Computed values

Zn₂CdCaSe₄ (space group Pmm2, orthorhombic) was studied in PET-OMat-S (machine-learned potential) (remark: doubtful: the cell is unstable against strain in DFT), where its bulk elastic modulus equals 45 GPa.
PbSi₄C₂Ge₃ (space group Imm2, orthorhombic) was studied in MACE-MPA-0 (machine-learned potential), where its bulk elastic modulus equals 67 GPa.
Ga₃InN₃As (space group Cm, monoclinic) was studied in SevenNet-l3i5 (machine-learned potential), where its bulk elastic modulus equals 96 GPa.
Within PET-OMat-S (machine-learned potential), InNi₂AgSb (space group P3m1, trigonal) is found to have a bulk elastic modulus of 102 GPa.
Within PBEsol, AgCo₂Sc (space group P4/mmm, tetragonal) is found to have a bulk elastic modulus of 149 GPa.
Al₄RhW₃ (space group Cmmm, orthorhombic) was studied in PBEsol, where its bulk elastic modulus equals 198 GPa.
Within PET-OMat-S (machine-learned potential), BaSr3Pd (space group I4mm) is found to have a bulk elastic modulus of 14 GPa.
Mo₂Ti (space group Cmcm, orthorhombic) was studied in SevenNet-0 (machine-learned potential), where its bulk elastic modulus equals 197 GPa.